Calculations on a neutral Cu(i) center in FrLiPo (P4/nmm) (24-atom cell, from the pure elements) with MS-PBEl (remark: doubtful: it includes the strain energy of another functional's geometry) yield a formation energy of 3.24 eV.

Calculations on SrSiAs2O8 (C2/m) with HSE06 (remark: doubtful) yield a hole mass (harmonic mean over directions) of 1.907 m_e.

Calculations on O2Ti5(001) (C2/c) (13.4 Å film) with PBEsol yield a density of states within about 0.2 eV of the Fermi level of 0.755 states/eV per atom.

With HSE06, we obtain for the (010) surface of TaNb3C2 (Pmn21) (10.9 Å film) a work function of 3.10 eV.

With r2SCAN+rVV10, we obtain for a neutral V(Sc) center (14-fold site) in Al3N2Sc9 (P-3m1) (28-atom cell, from the pure elements) (remark: doubtful: it includes the strain energy of another functional's geometry) a formation energy of 2.69 eV.

Calculations on HfTiSiGeO8 (Imm2) with HSE06 yield a formation energy of -2.77 eV/atom.

With HSE06, we obtain for BiO8SiSrV (P3) (remark: doubtful: the cell and its end members may not have kept one structure) an energy of mixing from SrSiV2O8 and SrSiBi2O8 in the P-3 structure of 35.37 meV/atom.

With HSE06, we obtain for the (10-10) surface of Hf3AuCu2Zn3 (P-62m) (12.0 Å film) a calculated band gap of 0.00 eV.

Calculations on Bi2Pd5 (P-1) with HSE06 yield a density of states within about 0.4 eV of the Fermi level of 0.367 states/eV per atom.

With PBEsol, we obtain for a Si(B) center in a sheet of BSe (boron monoselenide) (1 in 32) a calculated widest gap near the Fermi level of 2.349 eV and a calculated gap between filled and empty levels of 0.000 eV.

With HISS, we obtain for FrNa2P (Pmmn) a calculated widest gap near the Fermi level of 0.887 eV and a calculated gap between filled and empty levels of 0.887 eV.

Calculations on In2Ir(101) (I4/mcm) (8.5 Å film) with PBEsol yield a density of states within about 0.2 eV of the Fermi level of 0.616 states/eV per atom.

Calculations on HMgN(110) (Ama2) (7.0 Å film) with rev-vdW-DF2 (remark: doubtful: it includes the strain energy of another functional's geometry) yield a surface energy of 1.23 J/m2.

With r2SCAN, we obtain for HfInRh4Ti2 (C2/m) a density of 10.52 g/cm³, a mean distance to the nearest neighbour of 2.692 Å, a mean distance from Hf to its 8 nearest neighbours of 2.714 Å and a mean distance from Ti to its 8 nearest neighbours of 2.752 Å.

Calculations on PtPd2Te3Se3 (R3) with LDA (remark: doubtful: it includes the strain energy of another functional's geometry) yield a formation energy of -0.37 eV/atom.

Calculations on a neutral V(Ga) center in Ag2GaGeTe4 (I-4) (32-atom cell, from the pure elements) with optB86b-vdW (remark: doubtful: it includes the strain energy of another functional's geometry) yield a formation energy of 0.31 eV.